Calculated properties

Calculations on an M-phase (P21/c) ZrO2 (-111) film with 6 layers of metal ions and vacuum on both sides (clean surfaces, 2 Sm substituting for Zr and 1 O vacancy per 44 Å² cell, dopants in the subsurface (second) cation layer) with PBEsol on r2SCAN+rVV10 geometries (remark: not checked against measurements; includes a move of the O vacancy to the surface) yield a Sm solution energy with bixbyite Sm2O3 as source and monoclinic ZrO2 as sink of 0.172 eV per Sm and a change in vacuum-level discontinuity on dopant incorporation (surface near the dopants minus remote surface) of -0.26 eV. With PBEsol on r2SCAN+rVV10 geometries, we obtain for an M-phase (P21/c) Hf0.5Zr0.5O2 (-111) film with 6 layers of metal ions and vacuum on both sides (Hf and Zr in alternate planes, bare, doped with 2 Sm for Hf and 1 O vacancy per 44 Å² cell, dopants in the middle layers) (remark: not checked against measurements) a Sm solution energy with bixbyite Sm2O3 as source and monoclinic HfO2 as sink of 0.739 eV per Sm and an abs. change in face-to-face E_vac offset (doped vs. undoped) of 0.48 eV.